Compound  Symmetry  System  Functional  Result
Al4TeSe2S  P3m1  -  PBE+D3(BJ)  D_calc 3.517 g/cm³; mean nearest-neighbour distance 2.471 Å; lattice parameter along the a axis 3.772 Å; length of lattice vector c 16.30 Å; average distance from the Al site to its 4 nearest neighbors 2.498 Å
In2AsP  P-4m2  biaxially strained by +2.4% in the (001) plane  DFT-PBEsol  relative change in the (001) interplanar spacing -2.709 %